First-principles data

crystal & space group & system & theory & remark & result & observed \\
\hline
YAlN2 & P3m1 & +1% biaxial strain in the (0001) plane & DFT-PBEsol & - & arithmetic mean of the Voigt and Reuss shear moduli 43.68 GPa; Hill-averaged Young's modulus 118.2 GPa; second-order elastic constant C$_{11}$ 194.2 GPa; second-order elastic constant C$_{12}$ 91.86 GPa; second-order elastic constant C$_{13}$ 111.9 GPa & - \\
RuIr & P4/mmm & - & PET-OMAD-S (machine-learned potential) & - & arithmetic mean of the Voigt and Reuss shear moduli 255.1 GPa; Hill-averaged Young's modulus 613.8 GPa; second-order elastic constant C$_{11}$ 706.2 GPa; second-order elastic constant C$_{12}$ 131.7 GPa; second-order elastic constant C$_{13}$ 200.2 GPa; second-order elastic constant C$_{33}$ 625.4 GPa & - \\
MgCd3Te4 & Cm & - & DFT-PBEsol & - & arithmetic mean of the Voigt and Reuss shear moduli 12.80 GPa; Hill-averaged Young's modulus 34.70 GPa; highest zone-center phonon frequency of the computed cell 252.0 1/cm; mixing enthalpy with respect to P63mc CdTe and P63mc MgTe 1.977 meV atom⁻¹; Poisson's ratio (Voigt–Reuss–Hill average) 0.355; polycrystalline longitudinal sound velocity 3.273 km/s & - \\
NbVB & P3m1 & - & PET-OMAD-S (machine-learned potential) & doubtful: the cell is unstable against strain in DFT & arithmetic mean of the Voigt and Reuss shear moduli 76.02 GPa; Hill-averaged Young's modulus 199.2 GPa; second-order elastic constant C$_{11}$ 322.3 GPa; second-order elastic constant C$_{12}$ 103.6 GPa; second-order elastic constant C$_{13}$ 100.7 GPa; second-order elastic constant C$_{33}$ 318.8 GPa & - \\
ferroelectric lithium niobate & R3c & at 4 GPa & PET-OMAD-S (machine-learned potential) & - & arithmetic mean of the Voigt and Reuss shear moduli 71.91 GPa; Hill-averaged Young's modulus 181.8 GPa; second-order elastic constant C$_{11}$ 222.3 GPa; second-order elastic constant C$_{12}$ 65.90 GPa; second-order elastic constant C$_{13}$ 86.73 GPa; second-order elastic constant C$_{33}$ 235.5 GPa & LiNbO3 (R3c) at ambient pressure: shear modulus 68 GPa, Young's modulus 170 GPa, C12 55 GPa (single crystal, 298 K), C13 75.2 GPa (single crystal, constant electric field), C33 245 GPa (single crystal); LiNbO3 (trigonal, R3c) at ambient pressure: C11 201.6 GPa (single crystal, 293 K, ultrasonic) \\
CuAu-ordered GaAlAs$_2$ & P-4m2 & - & DFT-PBEsol & - & arithmetic mean of the Voigt and Reuss shear moduli 41.21 GPa; Hill-averaged Young's modulus 103.5 GPa; Poisson's ratio (Voigt–Reuss–Hill average) 0.256; empirically estimated Vickers hardness 6.222 GPa; polycrystalline longitudinal sound velocity 5.285 km/s & - \\
Hf$_2$VCN$_2$ & P3m1 & - & PET-MAD-S 1.6 (machine-learned potential) & - & arithmetic mean of the Voigt and Reuss shear moduli 152.3 GPa; Hill-averaged Young's modulus 373.5 GPa; second-order elastic constant C$_{11}$ 434.5 GPa; second-order elastic constant C$_{12}$ 142.6 GPa; second-order elastic constant C$_{13}$ 130.5 GPa; second-order elastic constant C$_{33}$ 377.3 GPa & - \\
magnesium arsenide & C2/m & - & DFT-PBEsol & - & arithmetic mean of the Voigt and Reuss shear moduli 25.98 GPa; Hill-averaged Young's modulus 67.61 GPa; highest zone-center phonon frequency of the computed cell 344.1 1/cm; Poisson's ratio (Voigt–Reuss–Hill average) 0.301; polycrystalline longitudinal sound velocity 5.095 km/s; transverse wave speed c$_T$ in a polycrystalline solid 2.717 km/s & - \\